## CaAg₂O₄ [I4₁/a], calcium interstitial
r2SCAN with HSE06 band edges results
remark: further charges may be stable
number of unpaired electrons in the +2 charge state: 0.00
number of unpaired electrons in the +1 charge state: 1
number of unpaired electrons in the 0 charge state: 0.00

## Mn3Al2Si3 [P-1], (001) surface, ending in Si over Mn
r2SCAN meta-GGA results
work function Φ: 4.57 eV

## InBi [P4/nmm], dilute Mn solute
r2SCAN+rVV10 results
remark: it replaces In
solution energy at the solubility limit: 0.77 eV
misfit volume ΔV: -5.8 Å³ per solute atom
magnetic moment m of the solute: 4.5 μB

## Ba₂CaUO₆ [C2/m], uranium vacancy, under the most favorable growth conditions for the defect
r2SCAN with HSE06 band edges results
remark: further charges may be stable
formation energy (E_F = E_g/2): 6.47 eV

## wurtzite GaN [P63mc], interstitial Ga, in the growth that favours it most
r2SCAN with HSE06 band edges results
remark: further charges may be stable
formation energy (E_F = E_g/2): 6.04 eV

## LuNi4B [P6/mmm], dilute Si solute
r2SCAN meta-GGA results
remark: it replaces Ni
solution energy at the solubility limit: -0.13 eV
misfit volume ΔV: 0.8 Å³ per solute atom

## monoclinic HfO₂, complex of carbon replacing oxygen and interstitial lithium
HSE06 hybrid DFT results
remark: the host may rearrange around C_O–Li_i(+7); C_O–Li_i(+7) may not be converged; C_O–Li_i(+5) may not be converged
charge-state transition level (+5/+7) referenced to the VBM: 1.84 eV
charge-state transition level (+5/+7) under the CBM: 3.84 eV

## MgIn₂SnAs₄ [I4̄2m], antisite magnesium on the indium sublattice
HSE06 hybrid DFT results
charge-state transition level (-1/0) referenced to the VBM: 0.03 eV
charge-state transition level (-1/0) under the CBM: 0.89 eV

## BN, Ag migration by the interstitial mechanism, zinc-blende, charge +1
HSE06 hybrid DFT results
remark: this method missed its lab check
3D migration barrier: 1.57 eV

## chalcopyrite BeSiN2 [I-42d], (101) surface, ending in half a plane of N over Be, N and Si, from the bulk band edges
r2SCAN meta-GGA results
electron affinity (EA): 3.94 eV

## C₁₄H₁₃N₅O₅ [P1̄], chlorine replacing oxygen, chemical potentials from equilibrium with the compound's decomposition products, position 2i, (x, y, z) = (0.38, 0.73, 0.93)
r2SCAN+rVV10 with HSE06 band edges results
formation energy (E_F = E_g/2): 1.10 eV

## RbVP2S7 [C2], (001) surface, ending in half a plane of Rb over S, from the bulk band edges
r2SCAN+rVV10 results
ionisation energy: 4.19 eV

## W₅Mo(021) surface [Cmmm], terminated by Mo over W and, on the other side, terminated by W over W, W, W and W
r2SCAN meta-GGA results
averaged surface energy E_surf: 4.06 J m⁻²
average isotropic surface stress (positive = tensile): 3.0 N/m

## Ag2P2O7 [C2/m], (001) surface, ending in half a plane of Ag over 2 O, from the bulk band edges
r2SCAN meta-GGA results
electron affinity (EA): 6.49 eV

## Cu₂ZnSiTe₂S₂ [C2], magnesium replacing copper
HSE06 hybrid DFT results
charge-state transition level (0/+1) referenced to the VBM: 1.76 eV
charge-state transition level (0/+1) under the CBM: 0.02 eV

## Na4PuO4(OH)3·2H2O [P-1], neutral H vacancy, site 2i at 0.43 0.15 0.15, H-rich
r2SCAN meta-GGA results
E_f (unrelaxed): 2.87 eV
change in total magnetization: -1 μB